Calculated properties

crystal & case & theory & nearest Co neighbour distance from the Mg solute [Å] & nearest Si neighbour distance from the Mg solute [Å] & Mg solute charge from Bader analysis [e] & V$_{Vor}$(Mg solute) [Å³] \\
\hline
magnesium substituted for silicon at the Σ11 (113)[1-10] symmetrical tilt grain boundary in fluorite-structured CoSi$_{2}$ & most stable site, one solute atom per 0.94 nm² & DFT-r2SCAN & 2.48 & 2.62 & 1.59 & 16.5 \\